DFT results

WReS4 [P-6m2] (at 1 GPa) was studied in rSCAN, where its spin polarisation of the electronic states near the Fermi level equals 75.59 % and its highest spin magnetic moment among all atomic sites equals 0.725 μ_B.
tetragonal Co3Mn3Pt2 [P4mm] was studied in PBE (remark: not the ground state), where its spin polarisation of the electronic states near the Fermi level equals -35.83 % and its highest spin magnetic moment among all atomic sites equals 3.476 μ_B.
rhombohedral Co2Fe2Ni [R3m] (-1.5% [11-20] uniaxial strain) was studied in PBEsol, where its spin polarisation of the electronic states near the Fermi level equals -33.83 %, its highest spin magnetic moment among all atomic sites equals 2.334 μ_B, its elastic strain energy equals 0.972 meV/atom and its axial stress under uniaxial loading (tensile positive) equals -2.166 GPa.
Within PBE, orthorhombic CoCu3MnPd3 [Pmm2] is found to have a spin polarisation of the electronic states near the Fermi level of -63.55 % and a highest spin magnetic moment among all atomic sites of 3.918 μ_B.
Within PBE+D3(BJ), hexagonal Mo2ReSe8W [P-6m2] ((0001)-plane biaxial strain: +1%) is found to have a spin polarisation of the electronic states near the Fermi level of 15.64 %, a highest spin magnetic moment among all atomic sites of 0.346 μ_B, an elastic strain energy of 1.652 meV/atom and a mean in-plane stress σ_∥ (positive = tensile) of 1.396 GPa.
monoclinic B4Co3Fe5 [Cm] ((010)-plane biaxial strain: -1.6%) was studied in LDA, where its spin polarisation of the electronic states near the Fermi level equals -14.92 %, its highest spin magnetic moment among all atomic sites equals 1.572 μ_B, its elastic strain energy equals 7.276 meV/atom and its mean in-plane stress σ_∥ (positive = tensile) equals -8.576 GPa.
tetragonal Ba2O6RuTi [P4/mmm] (lattice parameters set to Sr2TiRuO6 values) was studied in PBEsol (remark: doubtful), where its spin polarisation of the electronic states near the Fermi level equals 11.83 % and its highest spin magnetic moment among all atomic sites equals 0.242 μ_B.
MnPtNi6 [Fm-3m] (+1.5% uniaxial strain along [001]) was studied in PBE (remark: doubtful), where its spin polarisation of the electronic states near the Fermi level equals -47.72 %.
tetragonal FeO6OsSr2 [P4/mmm] (ordered P4/mmm structure with 67% unlike-atom pairs) was studied in PBE, where its spin polarisation of the electronic states near the Fermi level equals 13.49 %.
hexagonal MoS3SeTa [P-6m2] (lattice parameters set to MoReS3Se values) was studied in SCAN (remark: doubtful), where its spin polarisation of the electronic states near the Fermi level equals -9.99 %.
A sheet of VTe2 was studied in PW91, where its spin polarisation of the electronic states near the Fermi level equals -5.93 %.
Within PBE, HfNi5 [F-43m] (+3% uniaxial strain along [110], other dimensions held) (remark: doubtful) is found to have a spin polarisation of the electronic states near the Fermi level of -19.76 % and a highest spin magnetic moment among all atomic sites of 0.230 μ_B.
VHfCN [P4/mmm] (+2% biaxial strain in the (001) plane) was studied in r2SCAN (remark: doubtful), where its spin polarisation of the electronic states near the Fermi level equals 61.92 % and its highest spin magnetic moment among all atomic sites equals 1.554 μ_B.
Within PBE, tetragonal C2SiV [P-4m2] (remark: doubtful) is found to have a spin polarisation of the electronic states near the Fermi level of 26.05 %.
tetragonal AgErOS [I-4m2] was studied in PBE, where its spin polarisation of the electronic states near the Fermi level equals -95.52 % and its highest spin magnetic moment among all atomic sites equals 2.743 μ_B.
Within r2SCAN, TiVO4 [Pc] (remark: doubtful: the average over energy may be far from the value at the Fermi level itself, and can even change the other way) is found to have a spin polarisation of the electronic states near the Fermi level of 99.19 %.
Within PBE, trigonal Co2CuIn [P3m1] (remark: doubtful) is found to have a spin polarisation of the electronic states near the Fermi level of -51.32 %.
Within LDA, tetragonal Ag3Co3Fe2 [P4mm] (-0.75% [001] uniaxial strain) (remark: doubtful) is found to have a spin polarisation of the electronic states near the Fermi level of -57.01 %.
Within PBEsol, trigonal Au2CoIn3 [P3m1] is found to have a spin polarisation of the electronic states near the Fermi level of -39.91 % and a highest spin magnetic moment among all atomic sites of 1.459 μ_B.
Within PBE+D3(BJ), hexagonal Se4VY [P-6m2] is found to have a spin polarisation of the electronic states near the Fermi level of 4.98 % and a highest spin magnetic moment among all atomic sites of 0.994 μ_B.
Within PBEsol, tetragonal Fe3NiPt [P4mm] (+0.8% [001] uniaxial strain) is found to have a spin polarisation of the electronic states near the Fermi level of -42.08 %, a highest spin magnetic moment among all atomic sites of 2.767 μ_B, an elastic strain energy of 0.276 meV/atom and an axial stress under uniaxial loading (tensile positive) of 1.037 GPa.
Within PBE, Fe2Ni3Ag3 [P4mm] (remark: doubtful) is found to have a spin polarisation of the electronic states near the Fermi level of -74.40 %.
Within PBEsol, L12 Co3Ti (remark: doubtful) is found to have a spin polarisation of the electronic states near the Fermi level of -42.31 %.
cubic NiO was studied in WC (remark: not the ground state), where its spin polarisation of the electronic states near the Fermi level equals 2.73 %.
BaYAgCuO5 [P4mm] (-1% biaxial strain in the (001) plane) was studied in SCAN, where its spin polarisation of the electronic states near the Fermi level equals -34.70 % and its highest spin magnetic moment among all atomic sites equals 0.331 μ_B.
Within LAK, monoclinic B2Co2FeNi [Cm] ((010)-plane biaxial strain: +2%) is found to have a spin polarisation of the electronic states near the Fermi level of -43.98 % and a highest spin magnetic moment among all atomic sites of 2.708 μ_B.
Within PBE, Pb2CeWS6 [P4/mmm] is found to have a spin polarisation of the electronic states near the Fermi level of 43.52 %.